Simulation summary

## Mg3W7N12 (R-3)
DFT (r2SCAN) results
E_form: -0.84 eV per atom